First-principles data

## amorphous HfO2 with 6.7 OH per nm², reaction [C4H10O3P]H* + Hf(NEtMe)4 → [C4H10O3P]Hf(NEtMe)3* + HNEtMe (Hf(NEtMe)4 = tetrakis(ethylmethylamido)hafnium) at a full inhibitor layer of butylphosphonic acid (bound by BuPO3H2 + OH* → PC4H10O3* + H2O; 3.3 per nm²), 1.19 nm² cell
ωB97M-V//r2SCAN+rVV10 results
remark: not checked against measurements; from a constrained structure, not a true saddle; one patch of a glass that a learned potential made
ΔE‡ relative to the separated reactants: -0.37 eV
E_TS − E_IS, with the adsorbed state as initial state (IS): 0.53 eV

## free-standing (111) slab of polar orthorhombic (Pca21) ZrO2 with 5 cation layers, polar axis along c, 3 H2O adsorbed on each surface and 1 H⁺ transferred from the positive to the negative surface per 46 Å² cell
r2SCAN+rVV10 results
remark: not checked against measurements
d_avg(OH–cation) for 2-fold coordination at the negative polar surface: 2.20 Å
average Bader charge of OH coordinated to 2 cations on the negatively polarized surface: -0.70 e
average bond length of H2O coordinated to 1 cation on the negatively polarized surface: 2.37 Å
average net Bader charge of 1-fold cation-coordinated H2O at the negative polar surface: 0.01 e

## aqueous [P(O)(OH)2-OP(O)2(OH)]⁻, dash indicates the target bond, before onset of attack
ωB97M-V/SMD//B3LYP-D4 results
Wiberg bond index (WBI) for the P-O bond to the departing group: 0.73
intrinsic atomic orbital partial charge on the central phosphorus atom: 2.28 e
q_IAO(leaving O): -0.95 e
ε_HOMO: -10.760 eV
lowest unoccupied MO energy (orbital may be spatially diffuse): 0.791 eV

## bare Cu(111), intact adsorbed NO, coverage 1.14 per nm²
r2SCAN on r2SCAN+rVV10 geometries results
Φ (with adsorbate): 5.08 eV